r²SCAN run on CoAuS2 [No. 166], at 600 K finished: frequency below which heat is carried in 100 nm grains (50%) = 146 cm-1, frequency below which heat is carried in 100 nm grains (90%) = 252 cm-1
r²SCAN+U run on MgFeGe2O6 [C2/c], at 300 K finished: frequency below which heat is carried in 100 nm grains (50%) = 93 cm-1, frequency below which heat is carried in 100 nm grains (90%) = 240 cm-1
r²SCAN run on dysprosium tungstate (Dy2W3O12) [No. 15], at 300 K finished: frequency below which heat is carried in 100 nm grains (50%) = 50 cm-1, frequency below which heat is carried in 100 nm grains (90%) = 294 cm-1
r²SCAN+U run on MgVSi2O6 [No. 15], at 300 K finished: frequency below which heat is carried in 100 nm grains (50%) = 123 cm-1, frequency below which heat is carried in 100 nm grains (90%) = 310 cm-1
r²SCAN run on Ca3BCNCl2 [No. 62], at 300 K finished: frequency below which heat is carried in 100 nm grains (50%) = 94 cm-1, frequency below which heat is carried in 100 nm grains (90%) = 233 cm-1
r²SCAN run on TmPS [No. 62], at 300 K finished: frequency below which heat is carried in 100 nm grains (50%) = 84 cm-1, frequency below which heat is carried in 100 nm grains (90%) = 203 cm-1
r²SCAN run on IrSbP [P21/c], at 600 K finished: frequency below which heat is carried in 100 nm grains (50%) = 87 cm-1, frequency below which heat is carried in 100 nm grains (90%) = 141 cm-1
r²SCAN run on AgVAsO6 [C2/c], at 300 K finished: frequency below which heat is carried in 100 nm grains (50%) = 82 cm-1, frequency below which heat is carried in 100 nm grains (90%) = 205 cm-1
r²SCAN run on Ba4OF6 [No. 137], at 300 K finished: frequency below which heat is carried in 100 nm grains (50%) = 49 cm-1, frequency below which heat is carried in 100 nm grains (90%) = 100 cm-1
r²SCAN run on YRhF6 [No. 148], at 300 K finished: frequency below which heat is carried in 100 nm grains (50%) = 50 cm-1, frequency below which heat is carried in 100 nm grains (90%) = 220 cm-1
r²SCAN run on TiSnO4 [No. 119], at 300 K finished: frequency below which heat is carried in 100 nm grains (50%) = 110 cm-1, frequency below which heat is carried in 100 nm grains (90%) = 282 cm-1
r²SCAN+rVV10 run on K6InTe4Cl [P63mc], at 300 K finished: frequency below which heat is carried in 100 nm grains (50%) = 22 cm-1, frequency below which heat is carried in 100 nm grains (90%) = 103 cm-1